Computed values

cyclo[C(O)CCHCHCHCH]* on Ir(100) by RPBE//rev-vdW-DF2 (remark: the same calculation in rev-vdW-DF2 missed its lab check) => formation energy referenced to gas-phase H2O, CH4 and H2 8.14 eV